Simulation summary

| crystal | method | remark | energy required to form a Cu vacancy [eV] | SIA formation energy of Cu [eV] |
|---|---|---|---|---|
| grain-boundary self-diffusion of Cu along the Σ5 (210)[001] STGB in fcc Cu | r²SCAN | this method missed its lab check | 0.45 | 0.30 |